We ran r2SCAN+rVV10 on the etch step *Zr + *OH + HBr(g) → *Zr-Br + H2O(g) (HBr turning OH into H2O) on hydroxylated monoclinic ZrO<sub>2</sub>(-111) with a bridging OH coverage of 4.5 per nm² (lateral cell area of 1.33 nm²) and found that its bond length of the newly formed Zr–Br bond in the product state is 3.36 Å.